[DFT (r2SCAN)] AgGa5Bi (space group P4/mmm) (remark: elastically unstable): elastic constant (C11) = 69.4 GPa, elastic constant (C12) = 39.7 GPa, elastic constant (C13) = 57.7 GPa, elastic constant (C33) = 94.3 GPa, elastic constant (C44) = 6.1 GPa, elastic constant (C66) = -2.2 GPa